Calculated properties

V3N [P6322] | MS-B86bl | formation energy -0.63 eV/atom
ZnRh3 [I4/mmm] | optPBE-vdW | formation energy -0.17 eV/atom
SnRbAs [P3m1] | r²SCAN | formation energy -0.47 eV/atom
ScInCs2S4 [P-3m1] | LAK | formation energy -1.58 eV/atom
CaPdN [P4/mmm] | RPA@r²SCAN | formation energy -0.51 eV/atom
InAl2YO6 [R-3] | LDA (remark: doubtful: it includes the strain energy of another functional's geometry) | formation energy -3.04 eV/atom
NbCoGe [P63mc] | r²SCAN | formation energy -0.41 eV/atom
Zn7S6Te [Imm2] | PBEsol | formation energy -0.74 eV/atom
Cu2GeS3 [P31m] | vdW-DF (remark: doubtful: it includes the strain energy of another functional's geometry) | formation energy -0.23 eV/atom [lab value: Cu2GeS3 (Cc): formation enthalpy = -213.7 kJ/mol (298 K, EMF)]
Al3BP3As [Pmm2] | MACE-MPA-0 (machine-learned potential) | formation energy -0.36 eV/atom
VOCl2Br [C2/m] | r²SCAN (remark: doubtful: it includes the strain energy of another functional's geometry) | formation energy -1.51 eV/atom
Sn3AgSr2 [Cm] | r²SCAN | formation energy -0.53 eV/atom